Calculated properties

When the AuPS4 (100) surface [I-4] (t_film = 6.6 Å) is calculated with PBE, the mean NN distance is 2.119 Å, the vertical distance between the film's topmost and bottommost nuclei is 5.496 Å and the minimum nearest-neighbour distance is 2.057 Å.

We ran r2SCAN+D3(BJ) on a (110) slab of Cs (with a thickness of about 8 Å) and found that its electron work function is 2.0 eV.

We ran WC on Bi incorporated on the Ni sublattice (BiNi) in Ni2SiO4 spinel (sublattice concentration 1/8) (remark: doubtful: it includes the strain energy of another functional's geometry) and found that its energy of substitution is 1.4 eV.

We ran EAM (force field) on PtCu3 [Pm-3m] and found that its atomic volume is 12 Å^3/atom.

When neutral antisite Ge on the Hf sublattice (GeHf) in HfGeO4 [Cmmm] (24-atom supercell, -0.8% in-plane biaxial strain, (010)-oriented in the ordered crystal's frame, pure-element reservoirs) is calculated with RPBE (remark: doubtful: it includes the strain energy of another functional's geometry), the E_form is 5.6 eV.

When GeC3 [P-4m2] is calculated with PBE, the G_Hill is 222.5 GPa, the VRH-averaged elastic modulus E is 516.9 GPa, the Poisson's ratio ν_H in the Hill approximation is 0.162, the longitudinal wave velocity of the polycrystalline aggregate is 10.34 km s⁻¹, the transverse sound velocity v_t of the polycrystalline aggregate is 6.571 km s⁻¹ and the elastic Debye temperature θ_D is 1044 K.

We ran PBE+D3(BJ) on Ga2In2SSe3 [Cm] and found that its formation energy from the elements is -0.5 eV atom⁻¹.

When the B1 LiCl (110) surface (t_film = 12.6 Å) is calculated with PBE+D3, the electron affinity (EA) is 1.2 eV.

When a neutral Ge-on-Si antisite in Sn2SiGe3 [P3m1] (24-atom cell, from the pure elements) is calculated with PBEsol, the E_form is -0.2 eV.

We ran PBE on Hg3Ru9BC2 [P-3m1] and found that its mean density of states in a window of roughly ±0.4 eV centred on E_F is 1.080 states/eV per atom, its spin polarisation in the vicinity of the Fermi level is -17.21 %, its max. atomic spin moment m_s is 0.479 μ_B and its formation energy referenced to the Pm-3m phases of Ru3HgC and Ru3HgB is 0.614 meV per atom.

When Sn2WHfSi4O16 [P-4m2] is calculated with PET-MAD-S 1.6 (machine-learned potential), the G_Hill is 107.0 GPa, the VRH-averaged elastic modulus E is 275.3 GPa, the highest Gamma-point phonon wavenumber of the calculated cell is 1043 cm-1 and the formation energy referenced to the I-4m2 phases of HfSnSi2O8 and WSnSi2O8 is -1.891 meV per atom.

We ran PBE on Zn2HgCd2SeS4 [Cm] and found that its atomic volume is 24 Å^3/atom.